First-principles data

DFT (LDA) predicts that the (100) face of In2GaTe3 (C2/m) (film thickness 6.4 Å) (remark: doubtful: it includes the strain energy of another functional's geometry) has a surface energy γ of 0.6 J m-2.
r2SCAN+rVV10 predicts that a neutral Al-site vacancy (V_Al) in Al2B5N7 (Cm) (70-atom supercell) has a mean radial shift ⟨Δr⟩ of the defect's first neighbours (negative if inward) of 0.169 angstrom and a displacement d_max of the most displaced host atom of 0.886 angstrom.
MACE-MPA-0 (machine-learned potential) gives Fe2CoNi (R3m) a formation energy per atom of 0.0 eV/atom.
HISS predicts that a Sc substitutional on Co (Sc_Co) in TlCoF6 (R-3) (1/4 substitution) has a total spin moment per cell of 12 μ_B and a maximum local spin moment of 3.374 μ_B.
EAM (force field) gives Ta5Mo3 (P4/mmm) (remark: without LO-TO splitting) a highest-frequency Γ mode without LO–TO splitting of 206 cm^-1.
DFT (LDA) gives Ge substituting for Ga in a sheet of GaBNP (1 in 8) (remark: doubtful: it includes the strain energy of another functional's geometry) a substitution energy E_sub of 1.4 eV.
hybrid DFT (HSE06) predicts that In substituting for Si in CrB-type YSi (Cmcm) (1 in 16) (remark: doubtful: it includes the strain energy of another functional's geometry) has a substitution energy E_sub of 1.0 eV.
DFT (LDA) predicts that a Pd substitutional on Cu (Pd_Cu) in V3Cu2 (I4/mmm) (1/10 substitution) has an average DOS within approximately ±0.4 eV of the Fermi level of 0.822 states/eV per atom.